Task: estimate the r²SCAN result for rhombohedral NiCuSn6 (R-3).
Answer: DOS near EF (about ±0.4 eV) 0.420 states/eV per atom

Task: estimate the MACE-MPA-0+D3(BJ) (machine-learned potential) result for Ca replacing Na (site 4 of 4) in monoclinic Na4MgGe2Se6 (C2) (sublattice concentration 1/8).
Answer: energy of substitution -1.78 eV

Task: estimate the GGA-PBEsol result for orthorhombic Fr3RbAg4 (Pmmm).
Answer: volume 40.0 Å3/atom

Q: What does r²SCAN give for monoclinic Ga4Al2P3Sb3 (Pm)?
A: The a is 7.121 Å, the b is 4.108 Å and the c-axis lattice parameter is 10.07 Å.

Q: What does HSE give for the (10-10) hexagonal Zr3Ti3Ge2Si surface (P-62m) (6.1 Å thick film)?
A: The calculated band gap Eg is 0.00 eV.

Q: What does HSE give for orthorhombic Y3CTe (Cmcm)?
A: The calculated band gap Eg is 0.00 eV.

Task: estimate the HSE result for the (010) orthorhombic ordered InP0.2As0.8 surface (Imm2) (10.7 Å thick film).
Answer: γ_surf 0.55 J/m2

Q: What does MACE-MPA-0 (machine-learned potential) give for the (100) orthorhombic CdSe surface (Pmmn) (10.8 Å thick film)?
A: The γ_surf is 0.24 J/m2.

Q: What does MS-B86bl give for Hf3NbAl2 (P-3m1)?
A: The DOS near EF (about ±0.4 eV) is 0.786 states/eV per atom.

Task: estimate the GGA-PBEsol result for a neutral Nb monovacancy in hexagonal TiNbMo2N4 (P-6m2) (32-atom host supercell).
Answer: average outward relaxation of the first-neighbor shell around the defect 0.078 Å and largest atomic shift in the host crystal 0.137 Å

Q: What does MACE-MPA-0 (machine-learned potential) give for NiAg2Cu3Ir (Cm)?
A: The E_form is 0.24 eV atom⁻¹.

Q: What does PET-OMat-S (machine-learned potential) give for the (110) monoclinic V3Se4 surface (C2/m) (16.0 Å thick film) (remark: not the ground state)?
A: The γ_surf is 0.66 J/m2.

Task: estimate the HSE result for Tl replacing Sn (next to 4 Si) in orthorhombic ordered Sn0.375Ge0.375Si0.25 (Pmm2) (sublattice concentration 1/12) (remark: doubtful: it includes the strain energy of another functional's geometry).
Answer: energy of substitution 0.98 eV

Q: What does GGA-PBEsol give for the (010) monoclinic La2NiAu2 surface (C2/m) (8.0 Å thick film)?
A: The γ_surf is 1.17 J/m2.

Q: What does r²SCAN give for a (100) thin film of PdNiP (film thickness ~14 Å, plane indexed on the ordered lattice, Mn replacing the outermost Ni atoms)?
A: The net spin moment is 0.28 Bohr magnetons per atom.

Task: estimate the MACE-MPA-0 (machine-learned potential) result for S replacing P (site 4 of 6) in monoclinic GaAl2P3 (Pm) (sublattice concentration 1/12).
Answer: energy of substitution -0.21 eV

Q: What does PET-MAD-S 1.6 (machine-learned potential) give for the (100) CrB-type ScSi surface (Cmcm) (9.9 Å thick film)?
A: The γ_surf is 1.92 J/m2.

Q: What does rMS-RPBEl give for Ga substituting for Zn in Cu2ZnSiSe4 (I-42m) (1 in 4)?
A: The energy of substitution is 0.97 eV.

Q: What does r²SCAN give for Al replacing In (site 2 of 3) in tetragonal Ag2In5 (I4/mmm) (sublattice concentration 1/25)?
A: The mean dopant-site bond length (CN = 13) is 3.157 Å and the relative change in mean atomic volume is -0.992 %.

Q: What does LDA give for tetragonal Ba2Ag3Al4Sn (P-4m2)?
A: The DOS near EF (about ±0.4 eV) is 0.550 states/eV per atom.

Q: What does GGA-PBEsol give for the (100) tetragonal NdZnAsO surface (P4/nmm) (4.0 Å thick film)?
A: The average nearest-neighbor distance ⟨dNN⟩ is 2.311 Å, the distance between the top and bottom atomic planes of the slab is 2.915 Å and the separation of the closest pair of atoms is 2.189 Å.

Task: estimate the HSEsol result for tetragonal ZrIr2Pd (P4/mmm).
Answer: DOS near EF (about ±0.4 eV) 0.518 states/eV per atom

Q: What does r²SCAN give for the (010) surface of HfZr2N (Immm) (10.9 Å film)?
A: The γ_surf is 1.81 J/m2.

Task: estimate the LDA result for tetragonal CsRbBrI (P4/mmm).
Answer: calculated max. energy gap near EF 3.806 eV and calculated gap between the highest occupied and lowest unoccupied levels 3.806 eV

Task: estimate the GGA-PBEsol result for the (010) orthorhombic Mn5Fe surface (Cmmm) (10.6 Å thick film) (remark: doubtful).
Answer: DOS near EF (about ±0.2 eV) 1.527 states/eV per atom, near-EF spin polarization 2.28 % and max. atomic spin moment ms 1.883 μ_B

Q: What does LDA give for the (001) orthorhombic BaMg2Au surface (Cmcm) (16.8 Å thick film) (remark: doubtful: it includes the strain energy of another functional's geometry)?
A: The γ_surf is 0.73 J/m2.

Task: estimate the GGA-PBEsol result for orthorhombic FeCo4Pt6Cu (Pmm2).
Answer: calculated band gap Eg 0.00 eV

Task: estimate the HSE result for the (100) tetragonal In2GaAs2Sb surface (I-4m2) (10.7 Å thick film).
Answer: calculated direct band gap 0.966 eV

Q: What does r2SCAN+rVV10 give for Mg11ZnSc (C2/m)?
A: The DOS near EF (about ±0.4 eV) is 0.400 states/eV per atom.

Q: What does PET-MAD-S 1.6 (machine-learned potential) give for BaSrIn2P2 (Imma)?
A: The E_form is -0.84 eV atom⁻¹.

Task: estimate the LAK result for trigonal InAlPSb (P3m1).
Answer: DOS near EF (about ±0.4 eV) 0.046 states/eV per atom

Q: What does r²SCAN give for a neutral O monovacancy (site 4 of 4) in monoclinic MgZrTa2O8 (P2) (24-atom supercell, referenced to the pure elements)?
A: The E_f is 6.38 eV.